Calculated properties

r2SCAN+D3(BJ) run on Sn3GeS2Se6 [P3m1], +2.4% axial strain along [1-100] at fixed cross-section finished: average distance from each atom to its closest neighbor = 2.635 angstrom, minimum first-shell distance around Sn = 2.597 angstrom, longest Sn–neighbour distance in the first coordination sphere = 2.715 angstrom
WC run on Nb5Pt3 [Cmmm] finished: D(E) averaged from about 0.2 eV below to about 0.2 eV above EF = 0.753 states/eV per atom
rVV10 run on Sn2SiGeSe8 [P-1] (remark: doubtful: it relaxed to a cell whose proportions differ from the given one's by over 8%) finished: volume per atom = 25 A^3/atom
DFT-PBEsol run on AlIn3Si2S2 [C2] finished: ΔEf = -0.2 eV/atom
DFT-PBEsol run on BaAu2SiSe4 [I222] finished: lowest zone-center optical phonon frequency (negative if imaginary) = 23.79 1/cm
MS2 run on MgZrIrIn [F-43m], uniaxially strained by +1.5% along [110] finished: volume per atom = 18 A^3/atom
optB88-vdW run on SrPb2SnTe4 [P4/mmm] finished: ΔEf = -0.7 eV/atom
vdW-DF3-opt2 run on PtGaGe [F-43m] finished: volume per atom = 18 A^3/atom
DFT-r2SCAN run on Ge3SeTe2 [P3m1], -1.2% biaxial strain in the (0001) plane finished: lowest zone-center optical phonon frequency (negative if imaginary) = 46.51 1/cm
PET-OMat-S (machine-learned potential) run on LiGa2Ge [P4/mmm] finished: bulk modulus K = 65 GPa
HISS run on SnGe2SiS8 [P-4] finished: calculated band-gap energy = 4.3 eV
mBEEF run on AuAg4 [I4/m], 5 GPa finished: calculated band-gap energy = 0.0 eV